Simulation summary

At the r2SCAN on HSE06 geometries level, substitutional Os on the Ti site in tetragonal strontium titanium oxide (I4/mcm) (charge -1, spin 1/2, about C4h symmetry, nucleus: Ti with 6 O at 1.90 to 1.99 Å, 3.89 Å from the atom with the most spin, mean of 4 alike) (remark: not checked against measurements; some of the distortion may be the host's own) shows a ⁴⁷Ti QCC of 4.39 MHz.
According to r2SCAN+rVV10//rev-vdW-DF2, HI adsorbed on (112)-oriented, Si-terminated tetragonal WSi2 after prior adsorption of 4.8 Cl atoms/nm² (slab area 1.24 × 10⁻¹⁴ cm² per cell) (remark: the same calculation in rev-vdW-DF2 missed its lab check on clean surfaces) has a surface binding energy of the adsorbate, Eb (negative if bound) of -0.18 eV.
According to r²SCAN, the Ga–N complex (Ga(As)–N(As)) in zinc-blende gallium(III) arsenide (F-43m) (charge -2, atom: Ga with 4 Ga at 2.36 to 2.40 Å, part of the defect) has a net Bader charge on Ga in the ground state of -0.04 e and a change in Ga Bader charge relative to the perfect crystal of -0.71 e.
According to r²SCAN, O on As's site in zinc-blende AlAs (F-43m) (charge -1, Cs symmetry, local vibrational mode: the 8th highest of 8, mostly of atoms other than the defect's O, in a phonon gap) has a fraction of the mode's kinetic energy on an Al atom 1.85 Å from the defect's O (larger fraction of 2 such atoms) of 0.16, a fraction of the mode's kinetic energy on an Al atom 1.85 Å from the defect's O (smaller fraction of 2 such atoms) of 0.13, a fraction of the mode's kinetic energy on a nearby As atom (largest contribution among 3 such atoms) of 0.11, a squared amplitude of the normalised mass-weighted eigenvector on a nearby As atom (2nd largest value among 3 such atoms) of 0.10, a fractional contribution of the defect's oxygen atom to the kinetic energy of the mode of 0.09 and a fractional contribution to the kinetic energy of the mode from one aluminum atom located 1.98 Å from the defect oxygen of 0.06.
At the PBEsol level, Zr on Sn's site next to a vacancy of Sn in rutile SnO2 (P42/mnm) (in the lowest form on its migration path) (remark: not checked against measurements) shows a ΔV_rel (q = -4, EF = EV) of 14.3 Å³ and a relaxation volume for q = -4, EF at the CBM of -20.0 Å³.
According to HSE06 on r2SCAN geometries, a Zn atom (bonded to 4 O; 3.82 Å from the defect) at an O vacancy holding two H (charge +2; as one H on metal and a hydroxyl; the missing O was bonded to 3 In and 1 Ga; nearest metals Ga at 1.8 Å, In at 2.2 Å, In at 2.5 Å, In at 2.8 Å and In at 3.6 Å) in amorphous multicomponent oxide with In, Ga and Zn cations in a mole ratio of 10:1:1 (remark: such values missed their lab check; a learned potential made the glass; includes a lasting rearrangement of the glass) has a ⁶⁷Zn quadrupole coupling constant (C_Q) of 27.2 MHz.
At the HSE06 level, an undercoordinated As with two Ga neighbours and one As neighbour near the Al2O3/GaAs(001) interface with an As-terminated GaAs (1.6 Å into the GaAs from interface 2, the lower As-terminated (001) face of GaAs against Al2O3, total charge 0, reaction: As-H + H2O → As-OH + H2) (remark: one path at one site in one model; an end point may not be fully relaxed; not checked against measurements) shows a final-state energy EFS measured from the neutral passivated site and gas-phase H2O at infinite separation of 0.15 eV.
According to r2SCAN+rVV10, Ti(NMe2)4 adsorbed on bare GaN(10-10) (coverage 1.01 per nm², intact) (remark: partly dissociated, with a bond stretched by over 18%) has a surface distortion energy of 0.90 eV, a molecular deformation energy on adsorption of 3.45 eV, an adsorbate-surface interaction energy E_int at the adsorbed geometry of -8.42 eV and a nonlocal dispersion contribution to the adsorption energy of -1.09 eV.